{"formula": "MgCd3ZnTe5", "sg": "Cm, No. 8", "case": "under biaxial strain of -2% in the (001) plane", "xc": "r2SCAN meta-GGA", "theoretical minimum vertical band gap [eV]": 1.551}
{"formula": "SnC3O8", "sg": "C2", "case": "on the lattice of GeC3O8", "xc": "HSE06 hybrid DFT", "theoretical minimum vertical band gap [eV]": 5.056}
{"formula": "PbHgZnS3", "sg": "P3m1, No. 156", "xc": "GLLB-SC", "theoretical minimum vertical band gap [eV]": 1.904}
{"formula": "KNbO3", "sg": "P4mm", "case": "-2.4% biaxial strain in the (001) plane", "xc": "HSE06@PBE", "theoretical minimum vertical band gap [eV]": 4.539}